At the transition-state theory on r2SCAN+rVV10 level, the reaction NH2* + MeOH → OMe* + NH3 (surface group's replacement) on amorphous Si2N2O with 1.7 NH2, 3.4 OH and 3.4 NH per nm² (1.18 nm² cell) (remark: not checked against measurements; its edge-sharing tetrahedra may be unusually reactive; one patch of a glass that a learned potential made) shows a log10 of the rate of crossing the barrier in s⁻¹ (from the gas at 1 Torr, per free site, 100 °C) of -2.9, a log10 of the rate of crossing the barrier in s⁻¹ (from the gas at 1 Torr, per free site, 200 °C) of -2.0, a log10 of the rate of crossing the barrier in s⁻¹ (from the gas at 1 Torr, per free site, 300 °C) of -1.5 and a log10 of the rate of crossing the barrier in s⁻¹ (from the gas at 1 Torr, per free site, 400 °C) of -1.0.
According to optB86b-vdW on r2SCAN geometries, a substitutional Nb impurity at the W site in trigonal W2C (P-31m) (remark: not checked against measurements) has a solution energy (against bulk Nb and bulk W) of -1.01 eV.
At the r2SCAN+rVV10 level, a single Mg adatom at a close-packed step of Ag(100) shows an energy at the step's foot relative to the terrace of -0.363 eV.
According to PBEsol, randomly placed Ta atoms on Ti sites in TiN (Fm-3m) (12.0 per 100 lattice sites, or 24% of the Ti sites) has a shortest distance from Ta to the nearest Ta of 2.98 Å, a shortest distance from Ta to the nearest Ti of 2.94 Å, a shortest distance from Ta to the nearest N of 2.10 Å, a shortest distance from Ti to the nearest Ti of 2.90 Å, a shortest distance from Ti to the nearest N of 2.06 Å and a shortest distance from N to the nearest N of 2.94 Å.
At the HSE06 level, Hf on La's site next to interstitial O in hexagonal La2O3 (P-3m1) (charge +2, spin 1/2, about C1 symmetry, nucleus: La with 7 O at 2.35 to 2.75 Å, 2.75 Å from the atom with the most spin) shows a net spin on the atom (in its Voronoi cell) of -0.009 electrons, a net p spin on the atom (in its PAW sphere) of -0.001 electrons, a net d spin on the atom (in its PAW sphere) of -0.004 electrons and a net f spin on the atom (in its PAW sphere) of -0.001 electrons.
At the r2SCAN level, W on Hf's site next to interstitial H in monoclinic HfO2 (P21/c) (net spin 2 μB at charge +1 and 1 μB at charge 0, in a metastable form at charge +1) (remark: the spin is unsure; a lower electronic state was found; such values missed their lab check) shows a relaxation energy (charge +1, from the geometry of charge 0) of 2.49 eV.
According to r2SCAN, an In atom (bonded to 6 O; 3.74 Å from the defect) at an O vacancy holding two H (charge +2; as one H on metal and a hydroxyl; the missing O was bonded to 1 In, 1 Ga and 2 Zn; nearest metals Zn at 2.0 Å, Zn at 2.0 Å, In at 2.2 Å, Ga at 2.4 Å and Zn at 3.4 Å) in amorphous In-Ga-Zn oxide (In:Ga:Zn = 1:1:2) (remark: such values missed their lab check, which had only other elements; a learned potential made the glass) has a quadrupole coupling C_Q of ¹¹⁵In of 167 MHz and a field-gradient asymmetry η of 0.89.
According to optB88-vdW//rev-vdW-DF2, surface decomposition of SiBrCH3* to SiCH3* + Br* on the Si termination of Mo5Si3(110) (remark: not checked against measurements) has a reaction energy (each species adsorbed separately) of -0.46 eV.
At the r2SCAN+rVV10 level, the reaction La* + 3 F* + 3 CH3SH(g) → La vacancy + La(SCH3)3(g) + 3 HF(g) at a top La atom (originally bonded to 9 F) on LaF3(0001) (1.33 nm² cell) (remark: this method missed its lab check on which materials etch) shows an overall reaction energy per atom removed of 8.99 eV.
According to HSE06, a substitutional Mo impurity at the Al site in AlN (charge +1, spin 1, about C3v symmetry, nucleus: Al with 4 N at 1.87 to 1.91 Å, 3.18 Å from the atom with the most spin, mean of 6 alike) (remark: the isotropic part lacks core polarization) has a principal ²⁷Al hyperfine value (smallest in size) of 8.63 MHz, a principal ²⁷Al hyperfine value (middle in size) of 8.93 MHz and a principal ²⁷Al hyperfine value (largest in size) of 11.8 MHz.
According to HSE06 on r2SCAN geometries, an O atom (bonded to 3 In and 1 Zn; 2.76 Å from the defect) at an O vacancy holding one H (charge -1; as H on metal; the missing O was bonded to 3 In; nearest metals In at 1.7 Å, In at 1.9 Å, In at 2.2 Å, In at 3.3 Å and In at 3.7 Å) in amorphous indium zinc oxide with an atomic In:Zn ratio of 2:1 (remark: such values missed their lab check; a learned potential made the glass; it may ionize in a larger cell; metals trap two of the electrons, and in HSE06 such forms are almost never as stable as charge +1) has a quadrupole coupling C_Q of ¹⁷O of 2.58 MHz.
At the r2SCAN+rVV10 level, a bilayer of boron phosphide on MoSSe (Se-Mo-S from the bottom) with its upper layer shifted 5/12 of the cell's long diagonal from AbA Ac stacking (sites lettered from the bottom, anions in capitals, strained to a common lattice, AbA Ba is at 1/3) (remark: not checked against measurements) shows an energy relative to AbA Ba stacking of 0.20 meV per unit cell, an interlayer spacing between the facing atomic planes of 3.519 Å and an electrostatic potential step (vacuum above minus below) of -616.9 mV.